Calculated properties

According to r2SCAN+SOC, RhCuNb10 [C2/m] has a N(E) within ~0.4 eV of E_F of 0.928 states/eV per atom. At the hybrid DFT (HSE06) level, C incorporated on the N sublattice (CN) (site 1 of 4) in Nb5Ta3N8 [P-6m2] (12.5% C doping) shows a N(E) within ~0.4 eV of E_F of 0.172 states/eV per atom.